{"compound": "In₂O₃ in the Ia-3 structure with 3.12% substitution of In by Nb (9.5×10²⁰ cm⁻³)", "system": "periodic array of neutral dopants, site beside 6 O, at the undoped r2SCAN lattice, a competing form, moved to the site beside 6 O, site symmetry -3", "method": "r2SCAN", "remark": "not checked against measurements", "energy relative to the preferred form with site symmetry 2 [eV]": 0.25, "mean nearest-neighbor distance of Nb [Å]": 2.054, "displacement of Nb from the lattice site [Å]": 0.00, "magnetic moment per dopant [μB]": 0.61}